Calculated properties

InGaAsSb in P3m1, (11-20) surface, 8.6 Å film
functional: AM05
E_vac − E_VBM: 4.71 eV